DFT results

| formula | symmetry | expt. | functional | result |
|---|---|---|---|---|
| Tl2AgMnBr5 | Cmc21, #36 | - | r2SCAN+U+rVV10 | largest sphere-integrated spin magnetisation 4.58 μB; energy of the lowest competing magnetic order relative to the lowest altermagnetic order -0.3 meV per magnetic atom |
| FeNiSb4 | P2/m | - | DFT (r2SCAN) | largest sphere-integrated spin magnetisation 1.44 μB |
| C10H24Mn2O14 | P-1, #2 | - | r2SCAN+rVV10 | largest sphere-integrated spin magnetisation 4.18 μB |
| Pd3CrTe8 | C2/m | - | r2SCAN+rVV10 | largest sphere-integrated spin magnetisation 3.01 μB |
| tetragonal CrB | I41/amd | - | DFT (r2SCAN) | largest sphere-integrated spin magnetisation 0.45 μB |
| MgCoZn | Imma | - | DFT (r2SCAN) | largest sphere-integrated spin magnetisation 1.53 μB; energy of the lowest competing magnetic order relative to the lowest altermagnetic order -267 meV per magnetic atom |
| α-ferrous sulfate | Cmcm, #63 | ordered moment = 4.1 μB (CrVO4 type, for Fe) | r2SCAN+U | largest sphere-integrated spin magnetisation 3.46 μB; energy of the lowest competing magnetic order relative to the lowest altermagnetic order -1.5 meV per magnetic atom |
| BiNiPtO6 | P42nm, #102 | - | r2SCAN+U | largest sphere-integrated spin magnetisation 1.69 μB; energy of the lowest competing magnetic order relative to the lowest altermagnetic order -15 meV per magnetic atom |
| MnAuSe2 | Ibam, #72 | - | r2SCAN+rVV10 | largest sphere-integrated spin magnetisation 3.53 μB |
| CoAlF5 | C2/m | - | r2SCAN+U | largest sphere-integrated spin magnetisation 2.61 μB |
| CoIr3Si2 | Pmc21, #26 | - | DFT (r2SCAN) | largest sphere-integrated spin magnetisation 1.55 μB; energy of the lowest competing magnetic order relative to the lowest altermagnetic order -105 meV per magnetic atom |
| Na2AgMnF8 | Cmmm, #65 | - | r2SCAN+U | largest sphere-integrated spin magnetisation 2.49 μB |
| CaMnF5 | C2/c, #15 | - | r2SCAN+U | largest sphere-integrated spin magnetisation 3.25 μB; energy of the lowest competing magnetic order relative to the lowest altermagnetic order 0.0 meV per magnetic atom |
| Mg2CoGa | P63/mmc | - | DFT (r2SCAN) | largest sphere-integrated spin magnetisation 1.08 μB |
| LiSrPuTe3 | P21/m, #11 | - | r2SCAN+rVV10 | largest sphere-integrated spin magnetisation 4.96 μB |
| Rb2OsBr6 | I4/mmm, #139 | - | r2SCAN+rVV10 | largest sphere-integrated spin magnetisation 1.25 μB |